Crystal & Case & Method & Remark & Hf 4f7/2 CLS in the initial-state approximation, relative to Hf bonded to 4 Cl in an isolated HfCl$_{4}$ molecule [eV] \\
\hline
clean Si(111) 2×2, adatom/rest-atom reconstructed & Hf atom (bonded to 4 Cl, and to Si of the surface) of intact adsorbed HfCl4, coverage = 0.65/nm2 & r²SCAN ΔSCF on r²SCAN+rVV10 geometries & not checked against measurements; the real surface's full reconstruction is left out; partly dissociated, with a bond stretched by over 18%; at best metastable, as a reacted form is lower; less sure for a transition metal in a compound & -0.27 \\